DFT results

At the PBEsol level, Pt3Cu3Al2 (space group Pmmm) shows a B$_{0}$ of 202 GPa.
At the r²SCAN level, Ga7AlP8 (space group F-43m) shows a B$_{0}$ of 88 GPa.
According to r²SCAN, Zr$_{2}$N (space group No. 162) has a B$_{0}$ of 178 GPa.
At the r²SCAN level, Cu2CdSiTe2Se2 (space group C2) shows a B$_{0}$ of 60 GPa.
According to r²SCAN, Ca$_{2}$Ti$_{3}$O$_{8}$ (space group No. 12) has a B$_{0}$ of 141 GPa.
At the r²SCAN level, AcHg$_{2}$ (space group No. 191) shows a B$_{0}$ of 55 GPa.
At the r²SCAN level, Hf$_{2}$TiO$_{6}$ (space group No. 60) shows a B$_{0}$ of 170 GPa.
According to r²SCAN+rVV10, MgBe$_{2}$Te$_{3}$ (space group No. 9) has a B$_{0}$ of 52 GPa.
At the r²SCAN level, Sc$_{2}$Ni$_{2}$Tl (space group No. 65) shows a B$_{0}$ of 96 GPa.
According to r²SCAN, Ca3Cu2O5 (space group Immm) has a B$_{0}$ of 129 GPa.
At the r²SCAN level, Ti10HgPbSb4 (space group I422) shows a B$_{0}$ of 122 GPa.
According to r²SCAN+U, PdV$_{2}$O$_{6}$ (space group No. 15) has a B$_{0}$ of 59 GPa.